DFT results

crystal  case  functional  remark  energy of the final state relative to the neutral dangling bond alone and HF in the gas [eV]
a C dangling bond (backed by three Si, a C adatom over a second-layer C) near the interface of SiO2 on the polar faces of 4H-SiC  0.5 Å into the amorphous SiO2 from interface 1, the Si face, (0001), of 4H-SiC against SiO2, total charge 0, reaction: C• + HF → C-F + H  r2SCAN  one path at one site in one model; the released atom ends up bonded, not free; an end point may not be fully relaxed; not checked against measurements  -0.71